Simulation summary

Ga, sheet by WC (remark: doubtful) -> density of states within about 0.4 eV of the Fermi level 0.377 states/eV per atom
hexagonal HfZrMn$_4$ (P6$_3$mc, #186), FM ordering by DFT-PBE -> density of states within about 0.4 eV of the Fermi level 1.215 states/eV per atom, spin polarisation near the Fermi level 18.23 %, largest spin moment on one atom 1.272 μB
pyrite-type PtSb2 (Pa-3), +3% biaxial strain in the (001) plane by DFT-PBE -> density of states within about 0.4 eV of the Fermi level 0.266 states/eV per atom, energy relative to the unstrained cell 28.18 meV/atom, mean in-plane stress, positive in tension 5.936 GPa
orthorhombic LuVIn (Fmm2, #42), ε$_{biax}$ = -1.5% in the (010) plane by DFT-PBEsol -> density of states within about 0.4 eV of the Fermi level 0.700 states/eV per atom, largest spin moment on one atom 2.017 μB, energy relative to the unstrained cell 4.973 meV/atom, mean in-plane stress, positive in tension -2.728 GPa